Simulation summary

## amorphous SiO2 with 4.1 OH/nm², reaction O-H* + MoO2Cl2 → O-MoO2Cl* + HCl at a full inhibitor layer of (diethylamino)trimethylsilane (bound by SiMe3(NEt2) + H* → SiC3H9* + C4H11N; 2.8 per nm²), in-plane cell area 1.45 nm²
HSE06-D3(BJ)//r2SCAN+rVV10 results
remark: not checked against measurements; one patch of a glass that a learned potential made; the slab has a lower form
TS energy relative to separated reactants: 0.70 eV
ΔE‡ (from the adsorbed state): 1.31 eV
ΔE, separated reactants → adsorbed products: -0.02 eV
reaction energy from the separated reactants to the separated products: 0.20 eV